With DFT-PBEsol, we obtain for LiHfNO (Pmmn, No. 59) an effective mass of electrons of 0.56 m₀.
With PBEsol+U, we obtain for ScAuS2 (R3m, No. 160) an effective mass of electrons of 0.42 m₀.
Calculations on CsKAg2Te2 (P-3m1, No. 164) with PBEsol+D3(BJ) yield an effective mass of electrons of 0.08 m₀.
Calculations on MgCdCa2O4 (R3m, No. 160) with r2SCAN+rVV10 yield an effective mass of electrons of 0.37 m₀.
With BEEF-vdW, we obtain for HfTi2Pt4Sb4 (I-42m) an effective mass of electrons of 0.82 m₀.
Calculations on Cd2HgSnS4 (Pmm2, No. 25) with PBEsol+D3(BJ)+U (remark: doubtful) yield an effective mass of electrons of 0.42 m₀.
Calculations on PoTe3Cl4 (Cm) with r2SCAN+D3(BJ) yield an effective mass of electrons of 0.24 m₀.
Calculations on Mg2AgInS4 (I-42m, No. 121) with DFT-PBEsol yield an effective mass of electrons of 0.20 m₀.